{"compound": "α-cristobalite SiO2(101) with 4.9 single silanols per nm²", "system": "band of the Si-O stretch of OH bonded to Si (mixed with the motion of the slab's own bonds; 2 modes per cell) at the reacting site before the step Hf-O-H* + SiCl4 → Hf-O-SiCl3* + HCl (earlier: HfCl4 binds at O-H and loses Cl as HCl, then H2O replaces the grafted group's Cl with OH, releasing HCl (three times)), 1.6 nm² cell", "method": "rev-vdW-DF2", "remark": "not checked against measurements", "infrared intensity (per cell, field normal to the surface) [km/mol]": 100}
{"compound": "a-InGaZnO (In:Ga:Zn = 2:1:1)", "system": "Zn atom (bonded to 4 O; 3.83 Å from the defect) at interstitial H (charge -1; as H on metal; nearest metals Zn at 1.6 Å, In at 2.0 Å, In at 2.4 Å, Zn at 2.8 Å and Ga at 3.7 Å)", "method": "DFT (r2SCAN)", "remark": "such values missed their lab check; a learned potential made the glass; usually not the lowest form at this charge; includes a lasting rearrangement of the glass", "quadrupole coupling C_Q of ⁶⁷Zn [MHz]": -23.5, "field-gradient asymmetry η": 0.89}
{"compound": "aqueous H2O2/H3O⁺ oxidation of the In-As bond in the InAs model cluster In(OH)2(H2O)-AsH2", "system": "3 further explicit waters, etchant at 1 mol/L, its parts already together, multistep oxidation", "method": "PBE0-D3(BJ)/SMD//B3LYP-D4", "remark": "this method missed its lab check; includes the metal's uptake of water; the metal may hold too few waters", "Gibbs energy of the third intermediate relative to the separated reactants (with the bond whole and a new group other than water on the metal after the oxidant has split, 25 °C) [kJ/mol]": -319.6, "Gibbs energy of the product complex relative to the separated reactants (25 °C) [kJ/mol]": -321.4}
{"compound": "reaction of [TaO(OH)4(H2O)]⁻ with HF in water to give [TaF(OH)5]⁻ and H2O", "method": "ωB97M-V/C-PCM//B3LYP-D4 with no outer waters", "remark": "not checked against measurements, and ωB97M-V/SMD's mean absolute error on binding constants is 8.1 log units", "log10 of the equilibrium constant at 25 °C": 13.6}